Cd2SnS4 (I-42m) by HSE06+D3 → computed band gap 2.70 eV
GaAlSiO5 (P-1) by r2SCAN meta-GGA → volume 9.6 Å³/atom